PET-OMat-S (machine-learned potential) run on antifluorite Na2S (Fm-3m, No. 225) finished: energy relative to the P63/mmc structure = -101.2 meV/atom
RPBE run on C15 MgZn2, relaxed from the R32 structure (remark: doubtful: it includes the strain energy of another functional's geometry) finished: energy relative to the P63/mmc structure = 1.36 meV/atom
TPSS run on body-centered cubic Mg (remark: doubtful: it includes the strain energy of another functional's geometry) finished: energy relative to the P63/mmc structure = 14.90 meV/atom
PET-OMat-S (machine-learned potential) run on VN (P63/mmc, No. 194), starting from the NiAs-type structure finished: energy relative to the P63/mmc structure = 65.12 meV/atom
GGA-PBEsol run on TiP (Fm-3m, No. 225), initialized in the C2/m phase (remark: doubtful) finished: energy relative to the P63/mmc structure = -43.53 meV/atom
WC run on HfN (F-43m) (remark: doubtful: it includes the strain energy of another functional's geometry) finished: energy relative to the P63/mmc structure = 299.0 meV/atom
r²SCAN run on BaH2 (Fm-3m, No. 225) finished: energy relative to the P63/mmc structure = 20.55 meV/atom
GGA-PBEsol run on CuSe (Fm-3m, No. 225) (remark: doubtful: it includes the strain energy of another functional's geometry) finished: energy relative to the P63/mmc structure = 17.23 meV/atom
rSCAN run on BN (P63/mmc), started as NiAs type (remark: doubtful: it includes the strain energy of another functional's geometry) finished: energy relative to the P63/mmc structure = 1936 meV/atom
PET-OMAD-S (machine-learned potential) run on delta-MoN (P63mc, No. 186) (remark: doubtful: it includes the strain energy of another functional's geometry) finished: energy relative to the P63/mmc structure = -13.66 meV/atom
r²SCAN run on AlN (Fm-3m) (remark: doubtful: it includes the strain energy of another functional's geometry) finished: energy relative to the P63/mmc structure = 46.61 meV/atom
WC run on WC-type NbN (remark: doubtful: it includes the strain energy of another functional's geometry) finished: energy relative to the P63/mmc structure = -13.33 meV/atom
rev-vdW-DF2 run on C (Fd-3m, No. 227) finished: energy relative to the P63/mmc structure = 41.44 meV/atom
DFT-LDA run on FeSe (P63mc) (remark: doubtful: it includes the strain energy of another functional's geometry) finished: energy relative to the P63/mmc structure = 144.4 meV/atom
MS2 run on wurtzite AlAs (P63mc) finished: energy relative to the P63/mmc structure = -283.0 meV/atom
DFT-LDA run on 6H-GeC, initialized in the P63mc phase finished: energy relative to the P63/mmc structure = -557.4 meV/atom
RPBE run on AgCuN (P-6m2, No. 187) (remark: doubtful: it includes the strain energy of another functional's geometry) finished: energy relative to the P63/mmc structure = -162.8 meV/atom
LAK run on PtSb (P63/mmc, No. 194), wurtzite input cell finished: energy relative to the P63/mmc structure = 86.89 meV/atom
AM05 run on FeAs (P63/mmc, No. 194), wurtzite input cell (remark: not the ground state; doubtful: it includes the strain energy of another functional's geometry) finished: energy relative to the P63/mmc structure = 491.4 meV/atom
LDA (VWN) run on InS (P63/mmc, No. 194), wurtzite input cell (remark: doubtful: it includes the strain energy of another functional's geometry) finished: energy relative to the P63/mmc structure = 185.5 meV/atom
DFT-LDA run on InSe (F-43m, No. 216) (remark: doubtful: it includes the strain energy of another functional's geometry) finished: energy relative to the P63/mmc structure = 279.0 meV/atom
PBE+D3 run on BaCO3 (R3m, No. 160) (remark: doubtful: it includes the strain energy of another functional's geometry) finished: energy relative to the P63/mmc structure = -72.77 meV/atom
PET-OMat-S+D3(BJ) (machine-learned potential) run on ScN (P-6m2, No. 187) finished: energy relative to the P63/mmc structure = 376.0 meV/atom
r2SCAN+D4 run on BaCu (Pm-3m, No. 221) (remark: doubtful: it includes the strain energy of another functional's geometry) finished: energy relative to the P63/mmc structure = 148.1 meV/atom
PW91 run on FeS (Pnma, No. 62) (remark: doubtful: it includes the strain energy of another functional's geometry) finished: energy relative to the P63/mmc structure = -31.40 meV/atom
r²SCAN run on α-NaS finished: energy relative to the P63/mmc structure = 2.30 meV/atom
BLYP run on cubic BaZrO3 (Pm-3m, No. 221), initialized in the R3m phase (remark: doubtful: it includes the strain energy of another functional's geometry) finished: energy relative to the P63/mmc structure = -50.33 meV/atom
PET-MAD-S 1.6 (machine-learned potential) run on Ag (R-3m, No. 166) finished: energy relative to the P63/mmc structure = 1.50 meV/atom
GGA-PBEsol run on Na2O (Pnma) (remark: doubtful: it includes the strain energy of another functional's geometry) finished: energy relative to the P63/mmc structure = -92.41 meV/atom
PW91 run on TiZn2 (I4/mmm) (remark: doubtful: it includes the strain energy of another functional's geometry) finished: energy relative to the P63/mmc structure = -17.20 meV/atom
GFN1-xTB (tight binding) run on β-CuBr finished: energy relative to the P63/mmc structure = -129.3 meV/atom
DFT-LDA run on Hf2N2S (Immm, No. 71) (remark: doubtful: it includes the strain energy of another functional's geometry) finished: energy relative to the P63/mmc structure = 89.86 meV/atom